Simulation summary

Calculations on Ti2N2O (space group Cmc21) with PBEsol yield a Voigt–Reuss–Hill shear modulus of 27.90 GPa, a Hill-averaged Young's modulus of 76.81 GPa, an isotropic Poisson ratio (VRH) of 0.377, a polycrystalline longitudinal sound velocity of 7.030 km/s and an aggregate shear-wave velocity V_S of 3.127 km/s.